Computed values

Cl⁺ fragment ion production via e⁻ + NiFCl → NiF + Cl⁺ + 2e⁻ in the gas phase by CCSD(T)//ωB97X-D3(BJ) (remark: not checked against measurements) → thermochemical threshold energy at 0 K 17.10 eV
polar dissociation of an isolated GeFI3 molecule to GeFI2⁺ and I⁻ by electron impact by ωB97M-V//ωB97X-D3(BJ) (remark: not checked against measurements) → thermochemical threshold energy at 0 K 7.49 eV